Simulation summary

| crystal | symmetry | method | result |
|---|---|---|---|
| triclinic Lu2CoS2O14Te2 | P-1 | r2SCAN+U | Bader volume averaged over Lu sites 11.8 Å³; Bader volume averaged over Co sites 8.9 Å³; Bader volume averaged over Te sites 20.6 Å³; Bader volume averaged over S sites 3.5 Å³; Bader volume averaged over O sites 15.4 Å³ |
| Ca2Rh5Ga2Ge | P4/mbm | DFT-r2SCAN | Bader volume averaged over Ca sites 12.4 Å³; Bader volume averaged over Rh sites 19.8 Å³; Bader volume averaged over Ga sites 12.5 Å³; Bader volume averaged over Ge sites 14.0 Å³ |
| AgTi4S8 | R-3m | DFT-r2SCAN | Bader volume averaged over Ag sites 19.2 Å³; Bader volume averaged over Ti sites 8.8 Å³; Bader volume averaged over S sites 26.5 Å³ |
| tetragonal Hg2SrF8 | I422 | DFT-r2SCAN | Bader volume averaged over Sr sites 16.6 Å³; Bader volume averaged over Hg sites 16.5 Å³; Bader volume averaged over F sites 15.7 Å³ |
| hexagonal CrHf2B6 | P6/mmm | DFT-r2SCAN | Bader volume averaged over Hf sites 11.2 Å³; Bader volume averaged over Cr sites 9.5 Å³; Bader volume averaged over B sites 8.7 Å³ |
| monoclinic Y2CeCs3Te6 | C2/m | r2SCAN+rVV10 | Bader volume averaged over Cs sites 40.2 Å³; Bader volume averaged over Ce sites 23.0 Å³; Bader volume averaged over Y sites 16.9 Å³; Bader volume averaged over Te sites 50.3 Å³ |
| triclinic C10H20O3S2 | P-1 | r2SCAN+rVV10 | Bader volume averaged over C sites 7.9 Å³; Bader volume averaged over H sites 6.3 Å³; Bader volume averaged over O sites 13.5 Å³; Bader volume averaged over S sites 26.0 Å³ |
| triclinic CdCaSi2O6 | P-1 | DFT-r2SCAN | Bader volume averaged over Ca sites 12.0 Å³; Bader volume averaged over Cd sites 15.0 Å³; Bader volume averaged over Si sites 2.8 Å³; Bader volume averaged over O sites 16.2 Å³ |
| tetragonal AlGa8Mg2 | P4/mmm | DFT-r2SCAN | Bader volume averaged over Mg sites 6.2 Å³; Bader volume averaged over Ga sites 21.8 Å³; Bader volume averaged over Al sites 12.7 Å³ |
| monoclinic La4GeTeSe2 | P2/m | r2SCAN+rVV10 | Bader volume averaged over La sites 24.0 Å³; Bader volume averaged over Ge sites 37.0 Å³; Bader volume averaged over Te sites 40.6 Å³; Bader volume averaged over Se sites 34.4 Å³ |
| Ca8Cu2Ga | Cm | DFT-r2SCAN | Bader volume averaged over Ca sites 20.8 Å³; Bader volume averaged over Cu sites 56.9 Å³; Bader volume averaged over Ga sites 65.3 Å³ |
| rhombohedral Fe3V2WP6O24 | R3 | r2SCAN+U | Bader volume averaged over Fe sites 7.5 Å³; Bader volume averaged over V sites 11.6 Å³; Bader volume averaged over W sites 9.8 Å³; Bader volume averaged over P sites 2.8 Å³; Bader volume averaged over O sites 15.2 Å³ |